First-principles data

A sheet of CoTe [P4/nmm] (1 layer) was studied in HSE06 hybrid DFT, where its E$_{vac}$ − E$_F$ equals 4.34 eV. A neutral sulfur vacancy (VS) in STe$_2$Zn$_3$ [P6$_3$mc, No. 186] (36-atom supercell) was studied in HSE06 hybrid DFT, where its average outward displacement of the defect's nearest neighbors equals 0.103 Å and its largest host-atom relaxation distance equals 0.769 Å. An iron substitutional on manganese (FeMn) in rutile manganese dioxide (on 1 of 8 sublattice sites) was studied in r2SCAN meta-GGA, where its electronic DOS in a window of about ±0.4 eV centered on the Fermi energy equals 0.070 states/eV per atom, its electron spin polarization in an energy window around E$_F$ equals 39.56 %, its net μ$_{spin}$ per cell equals 0.999 μB and its maximum local spin moment equals 2.418 μB. Within HSE12s, an oxygen substitutional on chlorine (OCl) in a sheet of AsClTe (on 1 of 12 sublattice sites) is found to have a computed maximum gap around the Fermi energy of 2.040 eV and a maximum local spin moment of 0.227 μB.